DFT results

Cu8 Si1 (I4/mmm, tetragonal) by revTPSS → E_form -0.1 eV/atom
Ga5 Ta2 Zn1 (P-4m2, tetragonal) by r²SCAN → V/N 15 Å^3/atom
Fe8 Tc1(001) surface (Fmmm, orthorhombic) by r²SCAN → specific surface energy 2.5 J/m²
ordered Bi2Te2.5S0.5 (Cm, monoclinic) by r²SCAN+rVV10 → theoretical minimum direct band gap 0.67 eV
In2SnO5 (Pnnm) by r²SCAN → V/N 16 Å^3/atom
InSiSe3 (P-31m), start: r²SCAN, carriers: electrons by G₀W₀@r²SCAN, with spin-orbit coupling where it matters, at 300 K → G0W0 electron density-of-states effective mass 0.14 m0
In1 La1 O1(102) surface (P4/nmm, tetragonal) by r²SCAN (remark: on (102), next to In and La) → dissociation barrier of adsorbed H2 (r2SCAN) 0.38 eV, Ea(H2(g) dissociative adsorption, r2SCAN) 0.298 eV, r2SCAN transition-state energy for H2 dissociation 0.30 eV
Cu3 Pt2 (R-3m, rhombohedral) by r²SCAN → average energy of a set of vacancies 1.12 eV
C3 Mg2 (C2/m, monoclinic) by r²SCAN → shear modulus 69 GPa, modulus of elasticity 172 GPa
Co3GaSnS2 (R-3m) by r²SCAN+rVV10 → E_form -0.3 eV/atom
Mo1 Te4 Ti4(110) surface (I4/m, tetragonal) by r²SCAN → Ead of H using r²SCAN 0.36 eV, DFT-r2SCAN OH adsorption energy -0.945 eV, E_ads(H) − E_ads(OH) (r²SCAN) 1.31 eV
Ca1 O4 Te1 (Pbcn, orthorhombic) by HSE → theoretical E_gap 4.4 eV
SrIn2O4 (Pnma), (001) surface by the study of adsorption in HSE06 (starting from r²SCAN's structures) → E_ads of CO (HSE06) -0.31 eV
N5 Ta4(130) surface (I4/m, tetragonal) by r²SCAN → workfunction 3.1 eV
Hf1 N1 Ta2 (P4/nmm, tetragonal), interstitial O by r²SCAN (remark: with one N atom pushed out of its site, sensitive to the k-mesh, with the framework broken) → O binding energy (one added atom) 4.27 eV
CaNiGe2O6 (C2/c) by HSE → theoretical minimum direct band gap 4.41 eV, volumetric mass density 4.76 g/cm^3, E_compound − E_competing phases 4 meV atom⁻¹
Hg1 In1 Sb1 Te1 (R3m, rhombohedral) by r²SCAN+rVV10 → shear modulus 18 GPa, modulus of elasticity 47 GPa
ordered In0.5Ga0.5AlO3(010) surface (Cm, monoclinic) by band alignment in G0W0 (on r²SCAN's bands) → G₀W₀ ionization energy (IE) of the lowest-energy facet 9.37 eV, EA (G0W0, most stable surface) 3.81 eV
ordered Cd0.2Zn0.8S (P3m1, trigonal) by HSE → E_form -0.9 eV/atom
Ge2 O6 Zr1 (P-31m, trigonal) by r²SCAN → particle elongation (Gibbs–Wulff construction) 1, particle flatness (Wulff model) 1.09, largest {hkl} Wulff area fraction 68 %, weighted surface energy of the Wulff shape 1.30 J/m², formation energy ΔEf for a 5 nm crystallite -2.330 eV/atom, sphericity (Wulff construction) 0.94
ordered Sb2Se2.625S0.375(-112) surface (P-1, triclinic) by r²SCAN+rVV10 → specific surface energy 0.3 J/m²
Gd1 O4 V1(100) surface (I41/amd, tetragonal) by r²SCAN → ionization potential 7.5 eV
Mg4 Ni1 Sn1(013) surface (Immm, orthorhombic), nonmagnetic calculation by r²SCAN → workfunction 3.5 eV
O7 Si2 Sr1 Zr1 (P21/c, monoclinic) by r²SCAN+rVV10 → E_form -3.4 eV/atom
Al7 B1 In24 N32 (P1, triclinic) by r²SCANh → net magnetization 0.0 μ_B/atom
TiCl (Fm-3m) by r²SCAN → volumetric mass density 3.81 g/cm^3, cohesive energy 3.61 eV/atom, DOS(EF) 0.169 per eV per atom
Cs1 O3 Pa1(100) surface (Pm-3m, cubic) by r²SCAN → specific surface energy 0.7 J/m²
Zn2O(SO4) (C2/m) by HSE → theoretical minimum direct band gap 5.48 eV
C4 Mg1 Sc3 (Immm, orthorhombic) by r²SCAN → shear modulus 51 GPa, modulus of elasticity 130 GPa
Cr1 La3 O18 Si6 (P312, trigonal) by r²SCAN (remark: the magnetic order is undecided) → net magnetization 0.1 μ_B/atom
BiCoO3 (Pnma) by r²SCAN+U → shear modulus 69 GPa, modulus of elasticity 181 GPa
Eu3 Ge5(111) surface (Cmcm, orthorhombic) by RPBE → energy of nitrogen adsorption with the revised Perdew–Burke–Ernzerhof (RPBE) functional -0.02 eV